{"formula": "tetragonal Ta2MoFe", "sg": "P4/mmm", "xc": "r2SCAN", "atomic volume [A^3/atom]": 15.5}
{"formula": "rhombohedral Sc8Si3Te4Se", "sg": "R-3m", "xc": "r2SCAN", "Fermi-level density of states [per eV per atom]": 0.33}
{"formula": "K3LiHf2Te6", "sg": "C2/m", "xc": "r²SCAN+rVV10", "mean Bader charge on potassium atoms [e]": 0.78, "mean Bader charge on lithium atoms [e]": 0.90, "mean Bader charge on hafnium atoms [e]": 1.91, "mean Bader charge on tellurium atoms [e]": -1.18}
{"formula": "monoclinic LiYb2Cl5", "sg": "C2/c", "xc": "r²SCAN shifted to the HSE06 gap", "long-wavelength limit of the optical refractive index n_∞": 1.83, "ion-clamped dielectric constant": 3.33, "n(589 nm)": 1.86, "Δn (long-wavelength limit)": 0.020, "birefringence at 589 nm": 0.023, "Abbe number (ν_d)": 29}
{"formula": "orthorhombic KCuAm2S4", "sg": "Cmcm", "xc": "r2SCAN", "mean Bader charge on potassium atoms [e]": 0.83, "mean Bader charge on copper atoms [e]": 0.50, "mean Bader charge on americium atoms [e]": 1.68, "mean Bader charge on sulfur atoms [e]": -1.17}
{"formula": "monoclinic MgZr2Se4", "sg": "P2/m", "xc": "r2SCAN", "stiffness matrix element C11 [GPa]": 122, "stiffness matrix element C12 [GPa]": 35.7, "stiffness matrix element C13 [GPa]": 34.4, "stiffness matrix element C22 [GPa]": 122, "stiffness matrix element C23 [GPa]": 37.8, "stiffness matrix element C33 [GPa]": 102}
{"formula": "trigonal YCu2P2", "sg": "P-3m1", "xc": "r2SCAN", "R at λ = 450 nm [%]": 30, "R at λ = 550 nm [%]": 30, "R at λ = 633 nm [%]": 30, "R at λ = 650 nm [%]": 30}
{"formula": "Tl3U2VSe6", "sg": "C2/m", "xc": "r²SCAN+rVV10", "magnitude of the spin contribution to the uranium magnetic moment in the presence of SOC [μB]": 2.23, "magnitude of the spin contribution to the vanadium magnetic moment in the presence of SOC [μB]": 2.48, "total spin moment (SOC included) [μB per formula unit]": 7.76}
{"formula": "monoclinic Ga2TeSe2", "sg": "Cc", "xc": "r²SCAN+rVV10", "incompressibility [GPa]": 34}
{"formula": "cubic Nb4Ru7Ge6", "sg": "Im-3m", "xc": "r2SCAN", "orbital-resolved DOS at E_F for Nb 4d (eV⁻¹ per Nb atom)": 0.50, "orbital-resolved DOS at E_F for Ru 4d (eV⁻¹ per Ru atom)": 0.98, "orbital-resolved DOS at E_F for Ge 4s (eV⁻¹ per Ge atom)": 0.004, "orbital-resolved DOS at E_F for Ge 4p (eV⁻¹ per Ge atom)": 0.13}
{"formula": "monoclinic Li2B12H12", "sg": "P2_1/c", "xc": "r2SCAN", "DOS effective mass m_d* of the conduction band [m0]": 0.53, "electron effective density of states (Nc) at room temperature [per cm³]": 9.7e+18, "energy offset of the second conduction band from the first [eV]": 0.71, "effective mass of holes [m0]": 8.2, "m*_DOS,h [m0]": 14, "effective density of states in the valence band at room temperature [per cm³]": 1.3e+21}
{"formula": "SrAgZn2", "sg": "Pmn21", "xc": "r2SCAN", "unscreened plasma energy of the conduction electrons [eV]": 4.94, "unscreened plasma energy (minimum over polarisation directions) [eV]": 2.49, "lowest volume plasmon energy E_p [eV]": 9.84, "−Re(ε)/Im(ε) at a wavelength of 633 nm": 1.0, "α_s (opaque sample) [%]": 26, "visible light transmission (VLT) through a 10 nm film [%]": 37}
{"formula": "Cs4CuAgP2", "sg": "C2/m", "xc": "r²SCAN+rVV10", "splitting of the top two valence bands [eV]": 0.55}
{"formula": "monoclinic Hf2TiNi2Pd2As4", "sg": "Pm", "xc": "r2SCAN", "E_f [eV atom⁻¹]": -0.77}
{"formula": "orthorhombic KZr2Te6", "sg": "Amm2", "xc": "r²SCAN+rVV10", "absorption cross section per unit volume of a small sphere in water from 400 to 700 nm [μm²/μm³]": 10, "absorption cross section per unit volume of a small sphere in water from 700 to 1350 nm [μm²/μm³]": 5.8}
{"formula": "Bi2Ge3Se6", "sg": "R3m", "xc": "HSE06", "calculated band gap with SOC [eV]": 0.00}